Task: estimate the PBE0-D3(BJ)/SMD//B3LYP-D4 result for the aqueous reaction of the OH⁻ anion with Zn(OH)(H₂O)₂-OZn(OH)(H₂O)₂ (a model cluster for oxides of In, Ga, Zn or Sn, including IGZO and ITO) that breaks the Zn-O bond (hydrolysis reaction, 3 additional explicit waters, etchant concentration 1 mol/L) (remark: this method missed its lab check; the change with temperature is unreliable; the metal has fewer neighbors than in many solids, so may react far more easily than its film; the metal may hold too few waters; ωB97M-V's barriers on metals are below measured ones; forms with a further bridge, which can be much lower, were left out).
Answer: log10 of the per-bond transition state theory rate in s⁻¹ at 80 °C in 1 M etchant 6.0

Task: estimate the ωB97M-V/C-PCM//B3LYP-D4 result for Si–O hydrolysis (cluster: Si(OH)F₂-OSi(OH)₃, model for: SiO₂, reagent and solvent: water) (associative pathway in pure water, 3 extra explicit H2O) (remark: this method missed its lab check; the change with temperature is unreliable).
Answer: log10(k_Eyring/s⁻¹) per bond at 80 °C in pure water 5.3 and log10(k_Eyring/s⁻¹) per bond at 160 °C in pure water 4.8